Calculations on a surface Mo atom (bonded to 10 Mo, and to Mg of the adsorbate; 0.1 Å below the adsorbate-free surface's top heavy atom) beside intact adsorbed MgCp2 on clean Mo(110) (at a coverage of 0.89/nm²) with PBEsol ΔSCF on r2SCAN+rVV10 geometries (remark: its lab check passed, but had no case like this; partly dissociated, with a bond stretched by over 18%) yield a core-level Mo 3d5/2 binding energy (from the Fermi level, calibrated to one measured line) of 227.45 eV and a core-level Mo 3d5/2 binding-energy shift (relative to the substrate's own line) of -0.45 eV.